{"formula": "tetragonal Sr₄Mn₄Sn₃Ge", "sg": "I4mm, No. 107", "xc": "DFT (PBEsol)", "remark": "not the ground state; doubtful: the cell and its end members may not have kept one structure", "formation energy referenced to the P4/nmm phases of SrMnSn and SrMnGe [meV/atom]": 14.58}
{"formula": "Sr2Mn2SnGe", "sg": "Imma", "xc": "optB88-vdW", "remark": "not the ground state; doubtful: it includes the strain energy of another functional's geometry", "formation energy referenced to the P4/nmm phases of SrMnSn and SrMnGe [meV/atom]": 20.81}